DFT results

According to LDA, MgLa₂SnO₆ [R-3, No. 148] has a static ε_r of 50.0. Experimentally, La(Mg0.5Sn0.5)O3 (alloy, P21/c) has a static permittivity of 20.1 (ceramic, microwave frequency).

According to r2SCAN, Cs₂RbAlF₆ [Fm-3m, No. 225] has a static ε_r of 7.0.